When the Ba vacancy in barium dioxide [No. 15] is calculated with r2SCAN with HSE06 band edges (remark: further charges may be stable), the transition level above valence band (-1/-2) is 1.20 eV and the transition level below conduction band (-1/-2) is 3.79 eV. We ran r2SCAN on a learned potential's paths on O vacancy diffusion in wolframite-type scandium orthotantalate (ion charge: -2, path: the easiest that leads in all three directions) and found that its migration barrier in all three directions is 1.81 eV. We ran DFT-HSE06 on a complex of Al substituting for Hf and Y substituting for Hf in ferroelectric orthorhombic hafnium(IV) oxide and found that its metastable transition level above valence band (0/-1) is 1.69 eV, its metastable transition level below conduction band (0/-1) is 4.40 eV, its metastable transition level above valence band (-1/-2) is 1.26 eV and its metastable transition level below conduction band (-1/-2) is 4.82 eV. When Mg on Al's site next to interstitial H in rhombohedral LaAlO3 [R-3c] is calculated with DFT-HSE06, the net spin moment (charge +2) is 2 μB, the net spin moment (charge +1) is 1 μB, the net spin moment (charge 0) is 0 μB and the net spin moment (charge -2) is 0 μB.